DFT results

FeGaLa6O2 [Fm-3m, no. 225] was studied in PBEsol (remark: not the ground state; doubtful: the cell and its end members may not have kept one structure), where its mixing enthalpy with respect to Pm-3m La3GaO and Pm-3m La3FeO equals 8.785 meV per atom.